r²SCAN predicts that HfCoPdIn [P4/nmm] (remark: doubtful: it includes the strain energy of another functional's geometry) has a formation energy of -0.53 eV per atom.